DFT results

HfSi(210) surface reaction SiFI₃* → SiI₃* + F* (Si-terminated slab, cell edges b < c < a); rev-vdW-DF2 (remark: it probably has a faster way to split); d(F–Si) at the transition state for the bond being cleaved: 2.83 Å; TS imaginary mode frequency with a frozen slab (absolute value): 66 cm⁻¹; Bader charge on the adsorbate in the transition state (net): -1.28 e; ZPE(TS) − ZPE(reactant state): -0.02 eV